Compound & Space group & Case & Functional & Remark & Minimum stable charge q$_{min}$ [e] \\
\hline
monoclinic As2Se3 & P21/c & Co on As's site, on the 4e site with 3 Se neighbours at a mean 2.42 Å & hybrid DFT (HSE06) & a further charge may be stable; this method missed its lab check & -1 \\
rhombohedral LaAlO3 & R-3c & Zr on La's site & hybrid DFT (HSE06) & a charge may not be stable; this method missed its lab check & -1 \\
2H-MoTe2 & P63/mmc & Ir on Mo's site & DD-RSH-CAM & a further charge may be stable & -1 \\
tetragonal HfSiO$_4$ & I4$_1$/amd & Nb atom occupying a Si lattice site (Nb$_{\mathrm{Si}}$) & DD-RSH-CAM & a further charge may be stable; the carriers may be the host's own; a charge may not be stable; this method missed its lab check & -5 \\
zircon (ZrSiO$_4$) & - & Mn atom occupying a Si lattice site (Mn$_{\mathrm{Si}}$) & DD-RSH-CAM & this method missed its lab check & -2 \\
ceria (CeO$_2$) & Fm-3m & Rh atom occupying a Ce lattice site (Rh$_{\mathrm{Ce}}$) & r2SCAN with HSE06 band edges & a further charge may be stable & -3 \\
GaAl3P4 & P-43m & interstitial W, an ordered alloy & DD-RSH-CAM & a lower state may be missing; a further charge may be stable; this method missed its lab check & 0.00 \\
cubic ordered In$_{0.25}$Al$_{0.75}$P & P-43m & Ir atom occupying an In lattice site (Ir$_{\mathrm{In}}$), ordered phase of the alloy & DD-RSH-CAM & a charge may not be stable & -2 \\
MgZn3Se4 & P-43m & P on Se's site, an ordered alloy & r2SCAN with HSE06 band edges & this method missed its lab check & -1 \\
rhombohedral YOF & R-3m & Er on Y's site & r2SCAN with HSE06 band edges & a charge may not be stable; the carriers may be the host's own; a further charge may be stable & -2 \\
tetragonal ordered Mg$_{0.5}$Zn$_{0.5}$Se & P-4m2 & Pt atom occupying a Zn lattice site (Pt$_{\mathrm{Zn}}$), ordered phase of the alloy & r2SCAN+rVV10 with HSE06 band edges & - & -2 \\
zinc-blende ZnTe & - & interstitial Cr atom (Cr$_{\mathrm{i}}$) & hybrid DFT (HSE06) & a lower state may be missing; the guest may have taken a host atom's site; a charge may not be stable; this method missed its lab check & -1 \\
2H-MoSe$_2$ & - & Sr atom occupying a Mo lattice site (Sr$_{\mathrm{Mo}}$) & DD-RSH-CAM & a further charge may be stable; a charge may not be stable & -2 \\
cubic ordered AlSb$_{0.75}$As$_{0.25}$ & P-43m & F atom occupying a Sb lattice site (F$_{\mathrm{Sb}}$), ordered phase of the alloy & DD-RSH-CAM & a charge may not be stable & -2 \\
α-TeO2 & P41212 & Mn on Te's site & DD-RSH-CAM & this method missed its lab check & -2 \\
monoclinic ordered Sc$_{0.125}$Al$_{0.875}$N & Cm & Pb atom occupying an Al lattice site (Pb$_{\mathrm{Al}}$), atomically ordered alloy, substitution at the 2a Wyckoff site, 4 neighbouring N atoms, average site–N distance 1.91 Å & hybrid DFT (HSE06) & a charge may not be stable; this method missed its lab check & -2 \\
diamond cubic Si & Fd-3m & substitutional Zn atom (Zn$_{\mathrm{Si}}$) & DD-RSH-CAM & a charge may not be stable; a further charge may be stable & -2 \\
YAG (Y3Al5O12) & Ia-3d & Na on Al's site, on the 16a site with 6 O neighbours at a mean 1.92 Å & hybrid DFT (HSE06) & a lower state may be missing; a further charge may be stable & -2 \\
cubic ordered Mg$_{0.75}$Cd$_{0.25}$Te & P-43m & Bi atom occupying a Te lattice site (Bi$_{\mathrm{Te}}$), ordered phase of the alloy & hybrid DFT (HSE06) & not checked against measurements & -1 \\
zinc-blende GaP & F-43m & interstitial Pt & DD-RSH-CAM & a lower state may be missing; a further charge may be stable; this method missed its lab check & 0.00 \\
Al2SbAs & P-4m2 & Au on Al's site, an ordered alloy & hybrid DFT (HSE06) & a charge may not be stable & -2 \\
PbZrO3 & Pbam & interstitial H & hybrid DFT (HSE06) & a lower state may be missing; the carriers may be the host's own; a charge may not be stable; a further charge may be stable & -1 \\
rutile TiO$_2$ & - & interstitial As atom (As$_{\mathrm{i}}$) & r2SCAN with HSE06 band edges & a lower state may be missing; a further charge may be stable & 2 \\
zinc-blende CdTe & F-43m & interstitial P & r2SCAN+rVV10 with HSE06 band edges & a lower state may be missing & -1 \\